Computed values

1. threefold-coordinated N in 5 nm HfO₂ on 1.5 nm SiO₂: DFT (PBEsol) equivalent oxide thickness 2.63 nm